Computed values

the reaction CH3CNC(CH)CH2* → CH2C(CH)N* + CH3C* on Al/Cu-terminated θ-CuAl2(101) by harmonic transition-state theory on r2SCAN+rVV10//rev-vdW-DF2 (remark: the same calculation in rev-vdW-DF2 missed its lab check on barriers; the surface itself rearranges) → log10(kf/s⁻¹) at 200 °C 3.7, log10(kf/s⁻¹) at 300 °C 5.2, log10(kf/s⁻¹) at 400 °C 6.3
HfO2 on SiO2/Si(001), Si atom (bonded to 4 O at 1.61 to 1.64 Å; bonded to the added O; 2.6 Å into the amorphous SiO2 from the Si/SiO2 interface at the channel's upper face) at interstitial O (charge 0; 1.4 Å into the amorphous SiO2 from the Si/SiO2 interface at the channel's upper face) in a stack by HSE06 ΔSCF (remark: atoms' shifts narrowly missed their lab check; one small model of the interface; atoms move off their sites; the frozen core made Si's shifts 12% too large in test molecules; includes this model's interface dipole) → Si 2p XPS chemical shift from the mean binding energy inside the defect-free silicon 4.00 eV
a-In–Ga–Zn–O with cation ratio In:Ga:Zn = 2:1:1, Zn atom (neighbours O at 1.98, 2.02, 2.06 and 2.19 Å; H at 1.85 Å; nearest metal Ga at 2.87 Å; 1.75 Å from the defect) at an O vacancy holding two H (charge 0; as two H on metals; the missing O was bonded to 1 In, 2 Ga and 1 Zn; nearest metals Ga at 1.7 Å, Zn at 1.8 Å, In at 2.2 Å, Ga at 3.1 Å and In at 3.7 Å) by LAK on r2SCAN geometries (remark: such values missed their lab check; a learned potential made the glass) → ⁶⁷Zn quadrupolar coupling constant C_Q 20.5 MHz, EFG asymmetry parameter η 0.66
the third transition state in the aqueous cleavage of the Si-O bond of Si(OH)3-OSi(OSiH3)3 (a cluster model of SiO2) by HF with H3O⁺, 3 further explicit waters, etchant at 1 mol/L, its parts already together, associative path; at this point: Si-O breaks by ωB97M-V/SMD//B3LYP-D4 → Si–O(leaving group) Wiberg bond index 0.20, intrinsic atomic orbital partial charge on the central silicon atom 1.97 e, charge of the departing O atom in the intrinsic atomic orbital basis -0.86 e
alpha-Al2O3, Zn(Al)-V(Al) complex, minimum-energy configuration at every charge state by HSE (remark: the pair may not be bound; not checked against measurements) → relaxation volume in charge state -3 with the Fermi level at the valence band maximum 12.4 Å3, ΔV_rel (q = -3, EF = EC) -12.2 Å3
rutile SnO2 [P42/mnm], Os on Sn's site, net spin 2 μB at charge +2 and 3 μB at charge +1, in a metastable form at charge +2 by r2SCAN + one-dimensional multiphonon theory with HSE06 coupling (remark: a lower electronic state was found; other routes probably dominate; such values missed their lab check badly, and real capture can be far faster) → direct nonradiative multiphonon hole capture cross section at T = 300 K, initial charge state +1 2.3e-21 cm²
OZn, Ag(Zn)-H(i) complex, minimum-energy configuration at every charge state by HSE (remark: not checked against measurements) → relaxation volume in charge state +1 with the Fermi level at the valence band maximum 13.3 Å3, ΔV_rel (q = +1, EF = EC) 15.8 Å3, biaxial strain coefficient of the formation energy ((001) plane, tensile strain positive) in charge state +1, Fermi energy at the valence-band maximum -228 meV/%, strain derivative of the defect formation energy for uniaxial stress along [100] (tensile strain positive), charge state +1, EF at the VBM, minimum over defect orientations -81 meV/%, maximum strain derivative of the defect formation energy over orientations, uniaxial tension along [100], charge state +1, Fermi level at the VBM -56 meV/%
non-crystalline Al3O3N, reaction Al-N + H2 → Al-H + H-N of one molecule with one Al-N bond, one typical bond, r(Al–N) = 1.89 Å, CN(attacked Al) = 1 O + 3 N, CN(leaving N) = 4 Al, θ at N = 82°, 88°, 114° relative to the bond by r2SCAN+rVV10 (remark: this method missed its lab check on reaction energies; a learned potential made the glass; other bonds change too; the search is unsure in glasses with a metal; the attacked bond doesn't fully break) → reaction Gibbs energy at 25 °C and 1 bar partial pressure of each gas 2.17 eV, reaction Gibbs energy at 400 °C and 1 bar partial pressure of each gas 2.67 eV, reaction Gibbs energy at 900 °C and 1 bar partial pressure of each gas 3.36 eV
bare Si0.5Ge0.5(100), with buckled dimers (p(2×2)), Si atom (bonded to 3 Cl and Si) of intact adsorbed Si2Cl6, coverage 0.82 per nm² by r2SCAN ΔSCF on r2SCAN+rVV10 geometries (remark: its lab check passed, but had no case like this; one random arrangement of the alloy; at best metastable, as a reacted form is lower) → Si 2p3/2 BE (vs. E_vac of the adsorbate-free surface, one-point calibration to experiment) 106.84 eV, Si 2p3/2 BE shift from the substrate signal 2.63 eV, initial-state contribution to the Si 2p3/2 core-level shift relative to the substrate peak 1.68 eV, relaxation contribution to the Si 2p3/2 chemical shift with respect to the substrate peak 0.95 eV
A-La2O3, vanadium substituting for La, charge 0, spin 1, about C3v symmetry, nucleus: O with 5 La at 2.43 to 2.80 Å, 3.46 Å from the atom with the most spin, mean of 3 alike by r2SCAN on HSE06 geometries (remark: in a test radical the isotropic part was over 25% off the all-electron value) → ¹⁷O A_iso -0.69 MHz, axial component of the ¹⁷O hyperfine tensor, (A∥ − A_iso)/2 -0.30 MHz
monoclinic HfO2, Ta(Hf)-H(i) complex, spin-polarized, total moment 0 μB at charge state 0 and 1 μB at charge state -1 by r²SCAN (remark: from an extrapolated curve; such barriers missed their lab check, and real ones can be far lower) → height of the crossing point above the initial-state minimum in the configuration coordinate diagram, electron capture at q = 0 0.05 eV, Marcus barrier for electron capture in charge state 0 0.06 eV
rock-salt NZr, Pd–vacancy pair moving on the Zr sublattice, path: the lowest for long-range travel by GGA-PBEsol (remark: a rival form or path lies close; not checked against measurements) → migration barrier at a hydrostatic volumetric strain of -1.5% 2.990 eV, migration barrier at a hydrostatic volumetric strain of +1.5% 2.787 eV, migration energy at -2% biaxial strain in the (001) plane for the most favorable orientation 3.101 eV, migration energy at +2% biaxial strain in the (001) plane for the most favorable orientation 2.611 eV, diffusion barrier for the most favourable orientation under uniaxial [100] loading, strain -1% 2.927 eV, diffusion barrier for the most favourable orientation under uniaxial [100] loading, strain +1% 2.837 eV
dimerized Si(100) (2×1) with a monolayer of F, one on each dimer atom, N atom (bonded to 2 C and Zr; one of 3 alike) of intact adsorbed Zr(NMe2)4, 0.85 nm⁻² coverage by r2SCAN on r2SCAN+rVV10 geometries (remark: at best metastable, as a reacted form is lower) → N Bader charge (ground state) -1.29 e, Bader charge on N in the core-hole state, including the charge of the hole -1.21 e, extra electrons in the adsorbate's Bader volumes with the core hole relative to the ground state (overestimate of charge transfer) 0.14, max–min spread in initial-state N 1s chemical shifts among like atoms 0.18 eV
rhombohedral LaAlO3 [R-3c], vacancy of La, net spin 1 μB at charge -2 and 0 μB at charge -3 by HSE → mass-weighted structural difference ΔQ = (Σ mi ΔR_i²)^½ between charge states -2 and -3 4.41 amu^½ Å, largest single-atom relaxation between charge states -2 and -3 0.21 Å
h-BN [P63/mmc], O on N's site next to O on N's site, at the measured lattice, charge -1, spin 1/2, about C1 symmetry, nucleus: B with 3 N at 1.44 to 1.48 Å, 3.47 Å from the atom with the most spin by DD-PBE0 on HSE06 geometries → isotropic ¹¹B hyperfine coupling constant 3.64 MHz, dipolar hyperfine coupling T of ¹¹B (A∥ = a_iso + 2T) 2.17 MHz, CQ(¹¹B) 3.45 MHz, atomic spin population (Voronoi partitioning) 0.032 electrons
gaseous TaCl3, name: tantalum trichloride by G0W0@ωB97X-D3(BJ)//ωB97X-D3(BJ) (remark: not checked against measurements; a ground state's spin is unsure; spin-contaminated) → electron binding energy of occupied level 7, numbered downward from the highest with degenerate levels taken together 25.3 eV